Computed values

DFT-r2SCAN gives Al-for-N substitution in the TiN(111)/a-HfO2/TiN(111) stack (excess O: 5.2 nm⁻²) (site in the electrode's interface layer (interface 1), CN(Ti) = 6, 8.6×10¹³ cm⁻²) (remark: one site in one model; the defect moves or rebonds away from this site; includes a wider rearrangement of the stack; not checked against measurements) a formation energy at the electrode's Fermi level (against fcc Al and N2 molecules) of 5.87 eV.
LAK predicts that a W vacancy in a stack of monoclinic HfO2(010) between W(110) electrodes (topmost electrode plane facing the oxide at interface 1, 2 O + 8 W ligands, Ns = 9.4×10¹³ cm⁻²) (remark: one site in one model; far spins add noise; not checked against measurements) has a formation energy at the electrode's Fermi level (against bcc W) of 0.38 eV.
DFT-PBEsol predicts that V_O defect in a stack of a-Al2O3 sandwiched between Pt(111) electrodes (interface 2, 2.2 Å from the electrode's outermost plane, site bonded to 2 Al and 1 Pt, 9.9×10¹³ /cm²) (remark: one site in one model; not checked against measurements) has an E_f at the electrode's EF (O2 molecule reference) of 3.61 eV, a ΔE_scav for O from this site to an interstitial position in the bulk-like part of the electrode (< 0 favourable) of 4.68 eV and a reaction energy for moving this site's oxygen atom to the nearer interface (negative = exothermic) of 2.37 eV.
DFT-HSE06 predicts that O interstitial in a TiN(001)/amorphous SiO2/TiN(001) stack with 1.7 additional O per nm² (6.3 Å from the outer electrode plane, interface 1, amorphous SiO2 region, 8.6×10¹³ per cm²) (remark: one site in one model; a lone defect's would differ; only one void was searched; not checked against measurements) has an E_f at the electrode's EF (O2 molecule reference) of 0.66 eV.
DFT-r2SCAN predicts that N on O's site in a stack of orthorhombic Hf0.5Zr0.5O2 between W(001) electrodes with 6.0 more O per nm² (1.3 Å from the electrode's outer plane at interface 2, at a site bonded to 1 Hf + 2 W, 7.5×10¹³ per cm²) (remark: one site in one model; not checked against measurements) has a defect formation energy, EF set by the metal electrode, μ from the total energies of the N2 and O2 molecules of 2.85 eV.
DFT-r2SCAN predicts that Si on Hf's site in a stack of amorphous HfO2 between TaN(001) electrodes with 4.8 more O per nm² (3.0 Å from the electrode's outer plane at interface 1, at a site bonded to 1 N + 6 O, 8.0×10¹³ per cm²) (remark: one site in one model; includes a wider rearrangement of the stack; not checked against measurements) has a formation energy with the Fermi level aligned to that of the electrode, using Si and hcp Hf as reference states of 3.31 eV.
DFT-r2SCAN gives V_O in TiN(001)/a-ZrO2/TiN(001) with 5.2 additional O/nm² (in a-ZrO2, 9.6 Å from the outermost atomic plane of the electrode at interface 2, coordinated by 3 Zr, 8.6×10¹³ cm⁻²) (remark: one site in one model; only metastable here; includes a wider rearrangement of the stack; not checked against measurements) an E_f at the electrode's EF (O2 molecule reference) of 5.61 eV, a gettering energy of this site's O into the electrode on an inner N site, the N moving towards the interface or into it (negative if exothermic) of 5.42 eV, a ΔE_scav for O from this site into a N vacancy already present in the electrode (< 0 favourable) of 0.87 eV and a reaction energy for moving this site's oxygen atom to the nearer interface (negative = exothermic) of 3.98 eV.
LAK gives an O vacancy in a stack of amorphous HfO2 between Ti3AlC(001) electrodes (6.1 Å from the electrode's outer plane at interface 1, in the amorphous HfO2, at a site bonded to 3 Hf, 7.2×10¹³ per cm²) (remark: one site in one model; not checked against measurements) an E_f at the electrode's EF (O2 molecule reference) of 6.44 eV, a ΔE_scav for O from this site to an interstitial position in the bulk-like part of the electrode (< 0 favourable) of 2.37 eV, a ΔE_scav for O from this site into a C vacancy already present in the electrode (< 0 favourable) of 0.98 eV and a reaction energy for moving this site's oxygen atom to the nearer interface (negative = exothermic) of 1.73 eV.